Calculated properties

Task: estimate the r2SCAN+rVV10 result for a neutral Sn atom on Ga's site in clean (110) face of GaAs (cell cross-section 1.35 nm² parallel to the surface).
Answer: average length of the bonds to the host lattice formed by tin in the topmost atomic plane 2.64 Å, mean Sn–host bond length with Sn one atomic layer below the topmost layer 2.62 Å, mean Sn–host bond length with Sn two atomic layers below the topmost layer 2.60 Å, mean Sn–host nearest-neighbor distance in the fourth atomic layer 2.59 Å and average bond length between a Sn atom in the sixth atomic layer and its host neighbors 2.61 Å